* non-crystalline In–Ga–Zn oxide with [In]:[Ga]:[Zn] = 3:1:1, O atom (bonded to 3 In; 3.30 Å from the defect) at an O vacancy (charge +2; the missing O was bonded to 4 In; nearest metals In at 2.2 Å, In at 2.5 Å, In at 2.6 Å, In at 2.7 Å and In at 3.1 Å): LAK on r2SCAN geometries (remark: such values missed their lab check; a learned potential made the glass) ¹⁷O quadrupole coupling C_Q (eQV_zz/h) 4.75 MHz